Q: What does LAK on r²SCAN geometries give for an In atom (bonded to 5 O at 2.03 to 2.18 Å) in amorphous InGaZnO4 of low density (5.24 g/cm³) (defect-free, quenched sample 4) (remark: such values missed their lab check, which had only other elements; a learned potential made the glass)?
A: The ¹¹⁵In NMR quadrupolar coupling parameter C_Q is -167 MHz.